Relaxed structures from a DFT study of Al substituting for Si at the coincidence interface of Pnma NiSi(010) with two sheets of graphene

They can include metastable forms and reference structures, such as a clean host or a free molecule. Learned potentials proposed many of the starting structures, and made any amorphous part.

A periodic cell (AlC84Ni65Si64), relaxed in r2SCAN+rVV10 with the first 58 atoms held:
214
Lattice="5.0979 5.5565 0 -10.1958 11.1131 0 0.3987 -1.5391 21.9629" pbc="T T T"
C 0.135 -0.316 16.065
C -0.919 0.656 16.063
C 1.834 1.535 16.065
C -0.594 2.065 16.065
C 0.781 2.507 16.068
C -3.021 2.595 16.069
C -1.647 3.036 16.068
C 3.533 3.387 16.069
C 1.106 3.917 16.067
C -1.322 4.446 16.077
C 2.48 4.359 16.07
C 0.053 4.889 16.073
C -3.749 4.976 16.093
C -2.375 5.417 16.093
C 2.805 5.77 16.07
C -4.802 5.947 16.101
C 0.378 6.3 16.075
C 1.752 6.742 16.068
C -2.049 6.828 16.102
C -0.675 7.27 16.094
C -4.477 7.357 16.11
C -3.103 7.799 16.105
C -6.905 7.886 16.104
C -5.531 8.328 16.111
C -0.35 8.68 16.095
C -7.959 8.858 16.09
C 1.024 9.122 16.084
C -2.778 9.209 16.11
C -5.206 9.739 16.106
C -1.403 9.651 16.106
C -3.831 10.181 16.111
C -7.634 10.268 16.077
C -6.26 10.71 16.086
C -1.078 11.061 16.106
C -8.687 11.239 16.065
C -3.506 11.59 16.111
C -2.132 12.033 16.112
C -5.935 12.12 16.08
C -4.56 12.562 16.097
C -6.988 13.09 16.068
C -4.235 13.972 16.084
C -5.289 14.943 16.072
Si -0.189 -0.457 19.531
Si -2.741 3.088 19.543
Si 2.358 3.109 19.535
Si -5.304 5.098 19.546
Si -0.199 5.089 19.543
Si -2.754 8.647 19.548
Si -7.851 8.66 19.534
Si -5.306 10.656 19.54
Ni 0.627 1.664 19.604
Ni -1.927 6.532 19.612
Ni 3.173 6.527 19.611
Ni -4.482 7.213 19.619
Ni 0.625 7.204 19.621
Ni -7.029 12.102 19.615
Ni -1.935 12.096 19.614
Ni -4.481 12.772 19.607
Si -3.167 4.695 0.843
Si -5.726 6.562 0.837
Si -0.619 6.555 0.848
Si -8.272 10.275 0.848
Si -3.175 10.254 0.835
Si -5.725 12.133 0.837
Si -0.612 1.015 0.853
Ni -2.299 2.51 0.881
Ni 0.251 3.206 0.885
Si 1.93 4.715 0.854
Ni -7.405 8.074 0.875
Ni -2.305 8.061 0.866
Ni 0.249 8.748 0.878
Ni -4.857 8.755 0.867
Ni -7.402 13.637 0.882
Ni -4.851 14.323 0.872
Si 1.201 1.941 2.541
Si -1.348 3.786 2.534
Ni -4.77 5.286 2.509
Ni 0.336 5.292 2.533
Ni -2.22 5.966 2.514
Ni 2.893 5.981 2.533
Si -3.911 7.462 2.502
Si 1.201 7.472 2.525
Si -1.365 9.339 2.511
Si -6.457 9.362 2.511
Ni -9.857 10.869 2.53
Ni -4.769 10.859 2.504
Ni -7.311 11.546 2.522
Ni -2.225 11.527 2.508
Si -3.906 13.042 2.513
Si -6.444 14.917 2.523
Si -0.61 1.018 4.206
Ni -2.3 2.52 4.19
Ni 0.253 3.205 4.21
Si -3.175 4.702 4.184
Si 1.945 4.712 4.2
Si -5.731 6.553 4.168
Si -0.641 6.557 4.184
Ni -7.408 8.082 4.151
Ni -2.33 8.054 4.16
Ni -4.865 8.741 4.156
Ni 0.234 8.751 4.154
Si -3.193 10.238 4.153
Si -8.261 10.282 4.195
Si -5.701 12.139 4.177
Ni -7.385 13.648 4.187
Ni -4.847 14.33 4.17
Ni -4.787 5.263 5.826
Ni 0.329 5.291 5.827
Si 1.184 7.487 5.825
Si -1.385 9.313 5.827
Si -6.42 9.374 5.805
Ni -4.761 10.874 5.849
Ni -2.261 11.517 5.771
Ni -7.277 11.568 5.842
Si 1.247 1.948 5.875
Si -1.377 3.804 5.884
Si 3.786 3.792 5.888
Ni -2.245 5.966 5.851
Ni 2.883 5.994 5.852
Si -3.948 7.465 5.855
Ni -9.85 10.877 5.858
Si -3.905 13.081 5.864
Si -5.886 6.471 7.418
Ni -7.399 8.151 7.393
Ni 0.206 8.753 7.448
Si -0.634 1.087 7.513
Ni -2.371 2.559 7.487
Ni 0.278 3.215 7.465
Si 1.926 4.742 7.528
Si -0.611 6.551 7.494
Ni -2.362 8.028 7.463
Si -3.171 10.19 7.455
Si -8.237 10.299 7.52
Si -5.682 12.149 7.536
Ni -4.805 14.351 7.538
Ni 2.836 2.572 7.576
Si -3.212 4.759 7.615
Ni -4.882 8.689 7.577
Ni 0.391 -0.167 9.035
Ni -5.026 5.184 9.023
Ni 2.883 6.103 9.039
Ni 0.409 5.334 9.069
Ni -2.112 6.129 9.125
Si -4.003 7.241 9.141
Ni -4.595 10.919 9.094
Ni -7.3 11.566 9.094
Si 1.155 1.964 9.181
Si 3.708 4.053 9.176
Si 1.113 7.487 9.225
Si -6.441 9.515 9.198
Al -1.365 3.768 9.251
Si -3.467 12.997 9.287
Si -1.118 8.52 9.41
Ni -6.279 7.311 9.502
Si -2.2 10.784 9.586
Ni -5.611 13.215 9.597
C 0.169 -0.353 12.689
C 0.494 1.057 12.694
C 1.868 1.499 12.693
C -1.935 1.586 12.706
C -0.559 2.028 12.701
C 2.192 2.91 12.691
C -0.235 3.438 12.709
C 3.566 3.353 12.687
C 1.14 3.881 12.7
C -2.663 3.967 12.733
C -1.288 4.41 12.726
C 3.892 4.762 12.691
C 1.463 5.291 12.705
C 2.839 5.733 12.697
C -0.963 5.82 12.737
C 0.411 6.262 12.728
C 0.735 7.671 12.741
C 2.11 8.114 12.727
C -6.545 9.261 12.738
C -5.17 9.702 12.747
C -8.973 9.789 12.699
C -7.598 10.232 12.711
C -4.846 11.112 12.735
C -7.275 11.641 12.697
C -5.9 12.082 12.7
C -3.147 12.964 12.746
C -5.575 13.494 12.684
C -4.199 13.937 12.71
C -3.715 4.94 12.751
C -3.39 6.349 12.761
C -2.016 6.79 12.757
C -5.817 6.878 12.769
C -4.442 7.321 12.768
C -6.87 7.851 12.754
C -1.692 8.201 12.77
C -0.316 8.643 12.763
C -4.118 8.73 12.765
C -2.744 9.172 12.777
C 0.008 10.054 12.764
C -2.419 10.583 12.775
C -1.043 11.026 12.779
C -3.473 11.556 12.76
Si -0.928 2.23 21.149
Si -3.486 5.942 21.142
Si -6.042 7.803 21.146
Si -0.934 7.793 21.147
Si -3.489 11.511 21.144
Si -6.033 13.36 21.149
Si 1.61 0.406 21.151
Ni -4.371 3.76 21.154
Ni 0.73 3.762 21.156
Ni -1.821 4.417 21.157
Ni 3.284 4.428 21.161
Si 1.618 5.943 21.151
Ni -9.47 9.332 21.156
Ni -4.379 9.327 21.153
Ni -6.926 9.988 21.154
Ni -1.827 9.981 21.154

A periodic cell (AlC84Ni65Si64), relaxed in r2SCAN+rVV10 with the first 58 atoms held:
214
Lattice="5.0979 5.5565 0 -10.1958 11.1131 0 0.3987 -1.5391 21.9629" pbc="T T T"
C 0.135 -0.316 16.065
C -0.919 0.656 16.063
C 1.834 1.535 16.065
C -0.594 2.065 16.065
C 0.781 2.507 16.068
C -3.021 2.595 16.069
C -1.647 3.036 16.068
C 3.533 3.387 16.069
C 1.106 3.917 16.067
C -1.322 4.446 16.077
C 2.48 4.359 16.07
C 0.053 4.889 16.073
C -3.749 4.976 16.093
C -2.375 5.417 16.093
C 2.805 5.77 16.07
C -4.802 5.947 16.101
C 0.378 6.3 16.075
C 1.752 6.742 16.068
C -2.049 6.828 16.102
C -0.675 7.27 16.094
C -4.477 7.357 16.11
C -3.103 7.799 16.105
C -6.905 7.886 16.104
C -5.531 8.328 16.111
C -0.35 8.68 16.095
C -7.959 8.858 16.09
C 1.024 9.122 16.084
C -2.778 9.209 16.11
C -5.206 9.739 16.106
C -1.403 9.651 16.106
C -3.831 10.181 16.111
C -7.634 10.268 16.077
C -6.26 10.71 16.086
C -1.078 11.061 16.106
C -8.687 11.239 16.065
C -3.506 11.59 16.111
C -2.132 12.033 16.112
C -5.935 12.12 16.08
C -4.56 12.562 16.097
C -6.988 13.09 16.068
C -4.235 13.972 16.084
C -5.289 14.943 16.072
Si -0.189 -0.457 19.531
Si -2.741 3.088 19.543
Si 2.358 3.109 19.535
Si -5.304 5.098 19.546
Si -0.199 5.089 19.543
Si -2.754 8.647 19.548
Si -7.851 8.66 19.534
Si -5.306 10.656 19.54
Ni 0.627 1.664 19.604
Ni -1.927 6.532 19.612
Ni 3.173 6.527 19.611
Ni -4.482 7.213 19.619
Ni 0.625 7.204 19.621
Ni -7.029 12.102 19.615
Ni -1.935 12.096 19.614
Ni -4.481 12.772 19.607
Si -3.165 4.694 0.844
Si -5.729 6.564 0.838
Si -0.616 6.554 0.85
Si -3.177 10.255 0.839
Si -5.728 12.132 0.841
Si -0.612 1.012 0.854
Ni -2.298 2.509 0.88
Ni 0.252 3.205 0.884
Si 1.931 4.714 0.854
Ni -7.409 8.075 0.878
Ni -2.303 8.061 0.868
Ni 0.251 8.748 0.872
Ni -4.859 8.755 0.872
Si -8.274 10.276 0.852
Ni -7.403 13.636 0.884
Ni -4.853 14.323 0.878
Si 1.198 1.941 2.543
Si -1.343 3.783 2.532
Ni -4.77 5.284 2.506
Ni 0.338 5.291 2.537
Ni -2.216 5.965 2.517
Ni 2.893 5.98 2.533
Si -3.909 7.46 2.499
Si 1.203 7.475 2.524
Si -1.359 9.338 2.511
Si -6.464 9.361 2.518
Ni -9.86 10.868 2.537
Ni -4.773 10.86 2.508
Ni -7.316 11.546 2.531
Ni -2.227 11.529 2.511
Si -3.909 13.043 2.52
Si -6.45 14.914 2.531
Ni -4.863 8.743 4.145
Si -0.613 1.015 4.213
Ni -2.297 2.515 4.189
Ni 0.252 3.203 4.213
Si -3.171 4.691 4.174
Si 1.945 4.718 4.208
Si -5.732 6.556 4.162
Si -0.628 6.562 4.182
Ni -7.412 8.084 4.167
Ni -2.325 8.054 4.155
Ni 0.238 8.747 4.167
Si -3.191 10.24 4.151
Si -8.271 10.29 4.207
Si -5.711 12.139 4.184
Ni -7.396 13.648 4.201
Ni -4.852 14.329 4.175
Ni -4.784 5.263 5.811
Ni 0.333 5.287 5.825
Ni -2.239 5.964 5.822
Si -3.945 7.462 5.839
Si 1.216 7.503 5.847
Si -1.39 9.324 5.823
Si -6.412 9.387 5.796
Ni -4.759 10.871 5.846
Ni -2.261 11.515 5.774
Si 1.217 1.954 5.902
Si -1.368 3.785 5.889
Si 3.78 3.787 5.887
Ni 2.882 5.997 5.883
Ni -9.865 10.878 5.872
Ni -7.288 11.568 5.862
Si -3.917 13.073 5.873
Ni -7.373 8.136 7.342
Si -5.875 6.464 7.414
Si -0.615 6.581 7.449
Ni -2.361 8.036 7.449
Ni 0.221 8.773 7.44
Ni 2.825 2.543 7.547
Si 1.911 4.708 7.535
Si -8.248 10.247 7.506
Si -3.185 10.203 7.471
Ni -4.834 14.331 7.548
Si -0.646 1.05 7.56
Ni -2.338 2.603 7.594
Ni 0.245 3.196 7.561
Si -3.22 4.8 7.595
Ni -4.87 8.681 7.555
Si -5.646 12.145 7.562
Ni -5.018 5.181 9.02
Ni 0.359 5.33 9.038
Ni 2.834 6.071 9.04
Ni 0.403 -0.236 9.05
Si -1.383 3.961 9.144
Ni -2.092 6.155 9.12
Si -3.977 7.259 9.141
Ni -4.633 10.873 9.129
Ni -7.272 11.49 9.063
Si 1.233 1.854 9.151
Si 3.686 4.042 9.178
Si 1.059 7.473 9.215
Si -6.455 9.45 9.184
Si -1.142 8.577 9.384
Al -3.491 13.13 9.407
Ni -6.209 7.288 9.501
Si -2.217 10.831 9.592
Ni -5.756 13.191 9.625
C 0.115 -0.337 12.682
C 0.439 1.072 12.684
C 1.814 1.514 12.689
C -1.988 1.601 12.69
C -0.614 2.044 12.687
C 2.137 2.925 12.684
C 3.511 3.368 12.68
C -0.289 3.454 12.696
C 1.085 3.896 12.688
C -2.717 3.983 12.722
C -1.342 4.425 12.715
C 3.837 4.777 12.682
C -3.768 4.954 12.745
C 1.409 5.306 12.691
C 2.785 5.748 12.683
C -1.017 5.834 12.728
C 0.357 6.277 12.716
C 0.682 7.687 12.729
C 2.057 8.13 12.712
C -6.599 9.276 12.744
C -9.027 9.805 12.697
C -7.652 10.246 12.714
C -4.9 11.126 12.74
C -7.33 11.656 12.699
C -5.954 12.097 12.701
C -3.201 12.979 12.747
C -5.63 13.508 12.68
C -4.253 13.952 12.707
C -3.444 6.364 12.759
C -2.069 6.805 12.751
C -5.87 6.893 12.775
C -4.495 7.335 12.772
C -6.922 7.866 12.76
C -1.745 8.215 12.767
C -4.171 8.745 12.77
C -0.37 8.658 12.758
C -2.798 9.186 12.78
C -5.224 9.717 12.753
C -0.045 10.068 12.762
C -2.473 10.597 12.781
C -1.097 11.04 12.782
C -3.527 11.569 12.766
Si -0.927 2.231 21.148
Si -3.486 5.943 21.144
Si 1.619 5.941 21.149
Si -6.043 7.802 21.149
Si -0.936 7.795 21.146
Si -3.49 11.513 21.147
Si 1.611 0.405 21.151
Ni -4.372 3.762 21.156
Ni 0.73 3.762 21.157
Ni -1.82 4.418 21.159
Ni 3.285 4.426 21.161
Ni -9.47 9.331 21.157
Ni -4.381 9.327 21.156
Ni -6.926 9.987 21.155
Ni -1.829 9.981 21.155
Si -6.032 13.358 21.151

A periodic cell (AlC84Ni65Si64), relaxed in r2SCAN+rVV10 with the first 58 atoms held:
214
Lattice="5.0979 5.5565 0 -10.1958 11.1131 0 0.3987 -1.5391 21.9629" pbc="T T T"
C 0.135 -0.316 16.065
C -0.919 0.656 16.063
C 1.834 1.535 16.065
C -0.594 2.065 16.065
C 0.781 2.507 16.068
C -3.021 2.595 16.069
C -1.647 3.036 16.068
C 3.533 3.387 16.069
C 1.106 3.917 16.067
C -1.322 4.446 16.077
C 2.48 4.359 16.07
C 0.053 4.889 16.073
C -3.749 4.976 16.093
C -2.375 5.417 16.093
C 2.805 5.77 16.07
C -4.802 5.947 16.101
C 0.378 6.3 16.075
C 1.752 6.742 16.068
C -2.049 6.828 16.102
C -0.675 7.27 16.094
C -4.477 7.357 16.11
C -3.103 7.799 16.105
C -6.905 7.886 16.104
C -5.531 8.328 16.111
C -0.35 8.68 16.095
C -7.959 8.858 16.09
C 1.024 9.122 16.084
C -2.778 9.209 16.11
C -5.206 9.739 16.106
C -1.403 9.651 16.106
C -3.831 10.181 16.111
C -7.634 10.268 16.077
C -6.26 10.71 16.086
C -1.078 11.061 16.106
C -8.687 11.239 16.065
C -3.506 11.59 16.111
C -2.132 12.033 16.112
C -5.935 12.12 16.08
C -4.56 12.562 16.097
C -6.988 13.09 16.068
C -4.235 13.972 16.084
C -5.289 14.943 16.072
Si -0.189 -0.457 19.531
Si -2.741 3.088 19.543
Si 2.358 3.109 19.535
Si -5.304 5.098 19.546
Si -0.199 5.089 19.543
Si -2.754 8.647 19.548
Si -7.851 8.66 19.534
Si -5.306 10.656 19.54
Ni 0.627 1.664 19.604
Ni -1.927 6.532 19.612
Ni 3.173 6.527 19.611
Ni -4.482 7.213 19.619
Ni 0.625 7.204 19.621
Ni -7.029 12.102 19.615
Ni -1.935 12.096 19.614
Ni -4.481 12.772 19.607
Si -3.163 4.694 0.845
Si -5.723 6.564 0.835
Si -8.277 10.276 0.849
Si -3.179 10.251 0.837
Si -5.731 12.132 0.845
Si -0.617 1.015 0.854
Ni -2.3 2.51 0.883
Ni 0.249 3.208 0.885
Si 1.927 4.719 0.857
Si -0.614 6.55 0.852
Ni -7.407 8.076 0.866
Ni -2.3 8.058 0.865
Ni 0.254 8.745 0.873
Ni -4.858 8.754 0.874
Ni -7.408 13.638 0.884
Ni -4.856 14.325 0.874
Si 1.189 1.946 2.547
Si -1.342 3.78 2.54
Ni -4.765 5.28 2.507
Ni 0.339 5.292 2.544
Ni -2.212 5.961 2.521
Ni 2.889 5.982 2.542
Si -3.903 7.455 2.498
Si 1.202 7.476 2.532
Si -1.349 9.332 2.506
Si -6.469 9.361 2.512
Ni -9.87 10.872 2.531
Ni -4.775 10.862 2.517
Ni -7.324 11.55 2.526
Ni -2.22 11.529 2.491
Si -3.905 13.045 2.51
Si -6.46 14.919 2.529
Ni -4.862 8.737 4.131
Si -3.157 10.222 4.119
Si -0.616 1.01 4.225
Ni -2.298 2.516 4.203
Ni 0.25 3.205 4.226
Si -3.175 4.694 4.182
Si 1.946 4.721 4.225
Si -5.732 6.562 4.154
Si -0.624 6.557 4.192
Ni -2.318 8.05 4.154
Ni -7.418 8.082 4.16
Ni 0.239 8.744 4.178
Si -8.284 10.275 4.184
Si -5.722 12.167 4.168
Ni -7.407 13.661 4.206
Ni -4.863 14.338 4.158
Ni -4.73 10.844 5.708
Ni -4.792 5.275 5.814
Ni 0.329 5.288 5.846
Ni -2.247 5.974 5.832
Si -3.945 7.48 5.841
Si -1.397 9.329 5.833
Si -6.426 9.403 5.792
Ni -2.257 11.522 5.762
Ni -7.319 11.566 5.791
Si 1.22 1.96 5.917
Si 3.808 3.748 5.931
Si -1.375 3.789 5.9
Ni 2.882 5.985 5.904
Si 1.215 7.499 5.864
Ni -9.866 10.875 5.88
Si -3.918 13.083 5.857
Si -5.883 6.497 7.403
Ni -7.396 8.168 7.388
Ni 0.209 8.781 7.446
Si -3.23 10.248 7.45
Si -0.637 6.596 7.46
Ni -2.382 8.069 7.468
Si -8.206 10.338 7.539
Si -0.644 1.042 7.566
Ni 2.823 2.537 7.599
Ni -2.338 2.603 7.608
Ni 0.231 3.193 7.574
Si 1.909 4.69 7.55
Si -3.232 4.804 7.594
Ni -4.89 8.714 7.55
Al -5.639 11.999 7.553
Ni -4.767 14.34 7.583
Ni -5.031 5.212 9.011
Ni 0.344 5.337 9.032
Ni 2.843 6.044 9.045
Ni 0.402 -0.222 9.074
Si -1.407 3.984 9.15
Ni -2.134 6.178 9.124
Si 1.205 1.867 9.178
Si 3.721 4.006 9.152
Si -4.032 7.29 9.151
Si 1.084 7.467 9.208
Si -6.418 9.5 9.225
Ni -7.283 11.521 9.213
Ni -4.509 10.842 9.268
Si -3.491 12.964 9.259
Si -1.107 8.524 9.415
Ni -6.303 7.298 9.503
Si -2.178 10.759 9.614
Ni -5.617 13.186 9.661
C 0.159 -0.363 12.681
C 0.483 1.046 12.685
C 1.858 1.489 12.688
C -1.944 1.576 12.69
C -0.569 2.018 12.687
C 2.182 2.899 12.681
C 3.556 3.343 12.676
C -0.245 3.428 12.696
C 1.129 3.87 12.687
C -2.672 3.957 12.723
C -1.297 4.399 12.716
C 3.882 4.752 12.68
C -3.724 4.928 12.746
C 1.454 5.28 12.691
C 2.829 5.723 12.683
C -0.973 5.809 12.729
C 0.401 6.251 12.716
C 0.726 7.661 12.731
C 2.101 8.104 12.713
C -6.555 9.25 12.742
C -8.983 9.778 12.696
C -7.608 10.22 12.711
C -4.856 11.101 12.737
C -7.285 11.63 12.695
C -5.91 12.071 12.697
C -3.157 12.953 12.748
C -5.584 13.483 12.675
C -4.208 13.926 12.705
C -3.4 6.338 12.759
C -2.025 6.779 12.752
C -5.826 6.868 12.773
C -4.451 7.309 12.771
C -6.879 7.84 12.757
C -1.701 8.19 12.769
C -0.326 8.632 12.759
C -4.127 8.719 12.77
C -2.754 9.161 12.781
C -5.18 9.691 12.751
C -0.001 10.043 12.763
C -2.429 10.572 12.779
C -1.052 11.015 12.781
C -3.482 11.545 12.764
Si -0.928 2.231 21.148
Si -3.484 5.942 21.144
Si 1.618 5.941 21.149
Si -6.041 7.805 21.145
Si -0.934 7.795 21.146
Si -3.493 11.511 21.145
Si 1.609 0.406 21.152
Ni -4.37 3.761 21.154
Ni 0.73 3.761 21.155
Ni -1.819 4.417 21.159
Ni 3.284 4.427 21.16
Ni -9.472 9.332 21.159
Ni -4.381 9.328 21.158
Ni -6.927 9.989 21.155
Ni -1.829 9.981 21.157
Si -6.035 13.359 21.151

A slab (AlC84Ni65Si64), relaxed in r2SCAN+rVV10 with the first 58 atoms held:
214
Lattice="5.0979 5.5565 0 -10.1958 11.1131 0 0 0 31.92" pbc="T T F"
C -0.594 2.065 9.863
C 0.781 2.507 9.867
C -1.647 3.036 9.866
C 1.106 3.917 9.866
C -1.322 4.446 9.875
C 2.48 4.359 9.868
C 0.053 4.889 9.871
C -3.749 4.976 9.891
C -2.375 5.417 9.891
C 2.805 5.77 9.868
C -4.802 5.947 9.9
C 4.179 6.213 9.862
C 0.378 6.3 9.873
C 1.752 6.742 9.866
C -2.049 6.828 9.9
C -0.675 7.27 9.892
C -4.477 7.357 9.908
C -3.103 7.799 9.903
C -6.905 7.886 9.902
C 2.077 8.152 9.867
C -5.531 8.328 9.909
C -0.35 8.68 9.893
C -7.959 8.858 9.888
C 1.024 9.122 9.882
C -2.778 9.209 9.908
C -5.206 9.739 9.904
C -1.403 9.651 9.904
C -3.831 10.181 9.909
C -7.634 10.268 9.876
C -6.26 10.71 9.884
C -1.078 11.061 9.904
C -8.687 11.239 9.863
C -3.506 11.59 9.909
C -2.132 12.033 9.91
C -5.935 12.12 9.878
C -8.362 12.648 9.864
C -4.56 12.562 9.895
C -6.988 13.09 9.866
C -4.235 13.972 9.882
C -6.663 14.5 9.867
C -5.289 14.943 9.87
C -4.963 16.354 9.863
Si -2.741 3.088 13.341
Si 2.358 3.109 13.333
Si -0.199 5.089 13.341
Si -2.754 8.647 13.346
Si -7.851 8.66 13.332
Si -5.306 10.656 13.338
Si -0.206 10.655 13.345
Si -5.287 16.213 13.329
Ni 0.627 1.664 13.402
Ni -1.927 6.532 13.411
Ni 3.173 6.527 13.409
Ni -4.482 7.213 13.417
Ni 0.625 7.204 13.419
Ni -7.029 12.102 13.413
Ni -1.935 12.096 13.412
Ni -4.481 12.772 13.406
C 0.419 1.091 6.505
C -0.635 2.064 6.505
C 2.118 2.944 6.505
C -0.309 3.473 6.506
C 1.065 3.917 6.505
C -2.737 4.002 6.512
C -1.363 4.446 6.51
C 3.818 4.796 6.505
C -3.79 4.975 6.518
C 1.39 5.325 6.506
C 2.764 5.769 6.505
C -1.038 5.854 6.513
C 0.336 6.298 6.51
C -3.465 6.383 6.52
C -2.091 6.827 6.518
C -5.893 6.912 6.523
C 3.089 7.177 6.506
C -4.519 7.356 6.523
C 0.662 7.706 6.512
C -6.946 7.886 6.521
C -1.766 8.236 6.521
C 2.036 8.15 6.51
C -0.392 8.679 6.518
C -4.193 8.765 6.523
C -2.82 9.209 6.524
C -6.621 9.294 6.519
C -5.247 9.738 6.521
C -0.066 10.088 6.52
C -7.675 10.267 6.513
C -2.494 10.617 6.524
C -4.922 11.146 6.519
C -1.12 11.061 6.523
C -3.548 11.59 6.521
C -7.349 11.675 6.51
C -5.975 12.119 6.513
C -8.403 12.648 6.506
C -3.222 12.998 6.519
C -5.65 13.527 6.511
C -4.276 13.971 6.513
C -6.704 14.5 6.506
C -3.951 15.38 6.51
C -5.004 16.353 6.506
Si -0.93 2.232 14.947
Si -3.486 5.945 14.945
Si -6.043 7.806 14.944
Si -0.936 7.795 14.946
Si -3.491 11.516 14.948
Si -6.034 13.361 14.949
Ni 0.73 3.764 14.957
Ni -1.823 4.418 14.961
Ni 3.282 4.429 14.961
Si 1.617 5.946 14.952
Ni -4.379 9.329 14.954
Ni 0.727 9.319 14.954
Ni -6.928 9.99 14.958
Ni -1.831 9.982 14.955
Si -8.586 11.521 14.951
Ni -4.371 14.89 14.955
Ni 0.647 1.665 16.647
Si -2.771 3.156 16.61
Si 2.327 3.177 16.618
Si -0.221 5.014 16.616
Ni -1.904 6.524 16.634
Ni 3.199 6.529 16.647
Ni -4.461 7.214 16.635
Ni 0.644 7.207 16.64
Si -7.877 8.737 16.615
Si -2.777 8.713 16.6
Si -5.328 10.594 16.605
Si -0.23 10.58 16.601
Ni -7.002 12.102 16.648
Ni -1.907 12.096 16.636
Ni -4.457 12.784 16.644
Si -5.314 16.143 16.619
Si -0.949 2.245 18.301
Ni 0.734 3.754 18.302
Ni -1.822 4.423 18.284
Ni 3.287 4.441 18.299
Si -3.511 5.922 18.272
Si 1.596 5.935 18.295
Si -6.061 7.825 18.279
Si -0.964 7.798 18.284
Ni -4.37 9.323 18.271
Ni 0.724 9.302 18.275
Ni -6.916 10.008 18.29
Ni -1.827 9.986 18.269
Si -8.597 11.518 18.309
Si -3.505 11.504 18.283
Si -6.051 13.38 18.298
Ni -4.362 14.89 18.302
Si -2.781 3.152 19.944
Ni -1.929 6.516 19.933
Ni -4.469 7.205 19.917
Ni 0.63 7.202 19.94
Si -2.791 8.703 19.921
Si -5.306 10.598 19.949
Si -0.241 10.572 19.931
Ni -1.91 12.104 19.924
Ni -4.45 12.789 19.94
Ni 0.648 1.667 19.978
Si 2.34 3.179 19.974
Si -0.237 5.017 19.957
Ni 3.193 6.533 19.959
Si -7.862 8.745 19.963
Ni -6.991 12.114 19.965
Si -5.315 16.152 19.975
Ni 0.727 3.753 21.609
Ni -1.853 4.415 21.597
Ni 3.277 4.454 21.643
Si -3.566 5.92 21.611
Si 1.599 5.959 21.629
Si -6.017 7.839 21.579
Si -0.99 7.775 21.606
Ni -4.351 9.33 21.62
Ni 0.702 9.282 21.587
Ni -6.89 10.034 21.612
Ni -1.857 9.971 21.558
Si -3.489 11.54 21.63
Ni -4.356 14.902 21.622
Si -0.97 2.249 21.653
Si -8.571 11.538 21.665
Si -6.017 13.371 21.656
Ni -1.996 6.476 23.189
Ni 0.599 7.221 23.229
Si -0.379 10.494 23.203
Ni -1.895 12.172 23.171
Ni 0.652 1.659 23.331
Si -2.852 3.22 23.349
Si 2.309 3.185 23.322
Si -0.239 5.047 23.255
Ni 3.171 6.593 23.331
Ni -4.475 7.158 23.344
Si -2.74 8.649 23.269
Si -7.83 8.754 23.286
Si -5.268 10.615 23.28
Ni -6.961 12.138 23.339
Ni -4.408 12.814 23.275
Si -5.334 16.167 23.311
Ni 0.747 3.811 24.833
Ni 3.255 4.53 24.815
Ni 0.489 9.239 24.815
Ni -4.297 14.899 24.82
Si -0.99 2.399 24.893
Ni -1.773 4.534 24.861
Ni -4.189 9.398 24.856
Ni -6.853 10.013 24.852
Si -8.592 11.438 24.94
Si -3.574 5.765 24.984
Si 1.518 5.968 24.989
Si -6.015 7.975 24.979
Si -6.115 13.605 24.987
Si -3.028 11.477 25.12
Al -0.844 6.934 25.29
Ni -0.75 11.355 25.283
Ni -5.179 11.678 25.32
Si -1.796 9.298 25.445
